formula; space group; expt.; theory; resistivity ρ at 300 K [μΩ cm]
Ti4TaMo3Al2; P4mm, No. 99; -; r2SCAN; 42.3
Hf2Zr3NbN6; P-6m2, No. 187; -; PBEsol; 32.4
W2C; Pnnm; W2C (phase not stated): resistivity = 80 μΩ cm (approximate); r2SCAN; 22.2
TiPdNiAu; I-4m2, No. 119; -; PBEsol; 10.7